DFT results

| compound | case | theory | result |
|---|---|---|---|
| the gas-phase protolysis MoO2BrF + HF → MoO2F2 + HBr | - | ωB97X-D3(BJ) | length of the reacting Mo–Br bond in the first reactant 2.39 Å; Mayer bond index for the Mo-Br bond that reacts in the first reactant 1.02; atomic charge of Mo in the first reactant from Hirshfeld population analysis 0.96 e; H–F interatomic distance for the bond undergoing reaction in the second reactant 0.93 Å; Mayer bond index for the H-F bond that reacts in the second reactant 0.97 |
| prereaction adduct in the vapor-phase silylation MoBr<sub>4</sub> + SiHCl<sub>3</sub> → Mo(SiCl<sub>3</sub>)Br<sub>3</sub> + HBr | triplet | ωB97X-D3(BJ) | r_Mo–Br (bond cleaved in the reaction) 2.38 Å; bond order (Mayer) of the Mo–Br bond broken on going from reactants to products 1.11; r_H–Si (bond cleaved in the reaction) 1.46 Å; bond order (Mayer) of the H–Si bond broken on going from reactants to products 0.94; Mo-Si bond distance (bond that forms during the reaction) 3.79 Å; Mayer bond order of the Mo–Si bond formed in the reaction 0.00 |